Compound  Space group  System  Method  Remark  net spin magnetic moment per cell [μB]  Highest spin moment of any atom [μB]
layered LiCoO2  R-3m  neutral H interstitial, under +2% of biaxial strain in the (0001) plane, 28-atom cell  r2SCAN meta-GGA  -  5  2.561
chromium rhenium oxide CrReO4  P-43m  substitutional N on the O site (N_O), 3.12% N-doped  r2SCAN meta-GGA  -  39  3.220
CeAuSn  P63mc  La substituting for Ce, 25% La  DFT (PBEsol)  -  2.937  0.816
WSeS  P-6m2  neutral W vacancy defect (Vac_W) (next to 3 S and 3 Se), 36-site supercell  r2SCAN meta-GGA  doubtful  0.231  0.050
Ba2Zr6BCl17  I4/m  S substituting for Cl (site 4 of 4), 1 in 17  TPSS  doubtful  1  0.156
Mg4TeSe3  R3m  substitutional As on the Se site (As_Se) (site 1 of 3), biaxially strained by -3% in the ordered crystal's own (0001) plane, 1 out of 12  PBE+D3(BJ)  doubtful: the moment doesn't fit the electron count, so bands are partly filled on this k-mesh  0.560  0.138
lanthanum yttrium oxide La3YO6  P3m1  substitutional F on the O site (F_O) (site 2 of 6), 16.7% F-doped  DFT (PBE)  doubtful  0.225  0.039
wurtzite MgTe  P63mc  substitutional Cu on the Mg site (Cu_Mg), sublattice concentration 1/18  DFT (PBE)  -  0.941  0.218